First-principles data

* ReS3SeSn (C2/m, monoclinic): SG4 (remark: doubtful: it includes the strain energy of another functional's geometry) formation enthalpy -0.21 eV atom⁻¹